DFT results

## RuCoAl2 (P4/mmm)
DFT-LDA results
N(E) within ~0.2 eV of EF: 0.556 states/eV per atom
average vF: 4.009 10⁵ m/s

## PtPdNi2Si4 (Pm), under biaxial strain of -1.6% in the (001) plane
GGA-PBEsol results
distance from nickel to the furthest atom in its first coordination sphere: 2.808 Å
out-of-plane strain normal to (001): 1.621 %